r²SCAN+rVV10 run on CsZr2Cl9 (cesium zirconium chloride) [P2/c, No. 13] finished: net magnetic moment μ = 0.00 Bohr magnetons per atom
r2SCAN meta-GGA run on RbSnIO6 [P6_322, No. 182] finished: shear modulus μ = 25 GPa, E = 64 GPa
r2SCAN meta-GGA run on Zr4PdSi [P4/mcc], (111) surface finished: E_surf = 1.96 J/m^2
r²SCAN+rVV10 run on Bi3InTe4 (bismuth indium telluride) [R-3m, No. 166] finished: average surface energy of the equilibrium crystal shape = 0.30 J/m^2, largest {hkl} Wulff area fraction = 49 %, particle flatness (Wulff model) = 2.39, elongation of the equilibrium morphology = 1, sphericity of the Wulff shape = 0.81, 5 nm particle formation energy = -0.156 eV/atom
r²SCAN+rVV10 run on KBa2O (potassium barium oxide) [Cmme, No. 67], spin-restricted finished: ρ = 2.51 g/cm^3, crystal binding energy relative to isolated atoms = 3.45 eV/atom, DOS at the Fermi level = 0.671 per eV per atom
r²SCAN+rVV10 run on ZnAl2S4 (zinc aluminum sulfide) [I-4, No. 82] finished: ρ = 2.86 g/cm^3, crystal binding energy relative to isolated atoms = 4.27 eV/atom [measured: ZnAl2S4 (wurtzite, P63mc): density 2.63 g/cm³ (prepared at 1100 C, pycnometry)]
r2SCAN meta-GGA run on WGeAs [C2/m, No. 12] finished: net magnetic moment μ = 0.00 Bohr magnetons per atom
r²SCAN+rVV10 run on HgSnSbP [Cc, No. 9] finished: formation enthalpy = 0.03 eV/atom
r²SCAN+rVV10 run on Y2Cu2Ag intermetallic [Cmmm, No. 65], (061) facet finished: workfunction = 3.52 eV
r2SCAN meta-GGA run on Mg2As2O7·2H2O [P2_1/c, No. 14], interstitial Zn (remark: with the framework broken) finished: interstitial zinc binding energy = -0.22 eV
r2SCAN meta-GGA run on BaCa2Si3O9 [P-1], neutral Ca vacancy finished: M_tot(with vacancy) − M_tot(pristine) = 2 μB
HSE06 hybrid DFT run on Ba7SrTi8O24 (barium strontium titanium oxide) [I4mm, No. 107] finished: formation enthalpy = -3.23 eV/atom
r2SCAN meta-GGA run on Ga2AlN3 (gallium aluminum nitride) [Cmc2_1, No. 36], neutral Ga vacancy finished: M_tot(with vacancy) − M_tot(pristine) = 3 μB
r²SCAN+U run on B-site ordered inverse spinel diiron nickel tetraoxide [P4_122, No. 91], neutral O vacancy finished: M_tot(with vacancy) − M_tot(pristine) = 0.00 μB
HSE06 hybrid DFT run on CaZn2F6 (calcium zinc fluoride) [Pbcn, No. 60] finished: calculated minimum direct energy gap = 6.95 eV
r2SCAN meta-GGA run on In3GaP4 (indium gallium phosphide) [I-42m, No. 121] finished: average volume per atom = 24.3 Å³/atom